DFT results

Q: What does r2SCAN give for Gd2MnN3 (Immm)?
A: The heat of formation is -1.39 eV per atom.

Task: estimate the r2SCAN+U+rVV10 result for orthorhombic W5Re2O22 (Cmc2_1).
Answer: magnetic moment per atom 0.00 μB per atom

Q: What does r2SCANh give for triclinic Ag7HgMnGa7O8S8 (P1)?
A: The density ρ is 5.12 g/cc and the decomposition energy (negative if stable) is 113 meV atom⁻¹.

Q: What does r2SCAN give for monoclinic Rb2Cr4O7 (P2_1/m)?
A: The bulk modulus B_0 is 122 GPa.

Q: What does PBEsol give for hexagonal Li2B3C3 (P6_3/mcm)?
A: The G is 79 GPa and the elastic modulus is 198 GPa.

Q: What does HSE06 give for Ca20Si8O33(CO3)3 (P1)?
A: The calculated min. direct gap is 5.13 eV.

Q: What does r2SCAN give for tetragonal TcAlSi (I4mm)?
A: The heat of formation is -0.67 eV per atom.

Task: estimate the NEVPT2 result for trigonal MgV2O6 (magnesium metavanadate) (P-3).
Answer: Ni²⁺ ³T_2 absorption band energy 0.90 eV, Ni²⁺ ³A_2 → ³T_1(F) transition energy 1.54 eV and ligand-field excitation energy to the ³T_1(P) state of nickel(II) 3.19 eV

Task: estimate the r2SCAN result for the point defect V_Sn⁰ in monoclinic Sc4RhSn4 (C2/m).
Answer: vacancy-induced change in total magnetic moment 0.00 Bohr magnetons

Task: estimate the r2SCAN result for Ni2ZnSi (P4/mmm).
Answer: magnetic moment per atom 0.00 μB per atom

Task: estimate the r2SCAN+rVV10 result for the (021) facet of orthorhombic Be3ZnGa4As4Te4 (P222_1).
Answer: surface energy 0.70 J m⁻²

Q: What does RPBE give for orthorhombic Lu6PtGe2Si8 (Pmm2) (compare: mixture)?
A: The RPBE band gap is 0.00 eV.

Q: What does r2SCAN give for orthorhombic Hf3OsSi3 (Cmcm)?
A: The magnetic moment per atom is 0.00 μB per atom.

Task: estimate the r2SCAN result for orthorhombic Ta18W12TlIn5 (Pmm2).
Answer: area-averaged γ of the equilibrium crystal shape (ECS) 0.60 J m⁻², Wulff area ratio A_{hkl}/A_total for the dominant form 83 %, degree of flatness of the equilibrium particle shape 9.02, elongation ratio of the Wulff shape 1.08 and Wulff shape sphericity Ψ 0.45

Q: What does r2SCAN give for triclinic AgSc15O16(SeO3)8 (P1)?
A: The decomposition energy (negative if stable) is 27 meV atom⁻¹ and the cohesive energy E_c is 5.66 eV per atom.

Task: estimate the r2SCAN result for Li2TiN2 (Ibca).
Answer: G 63 GPa and elastic modulus 157 GPa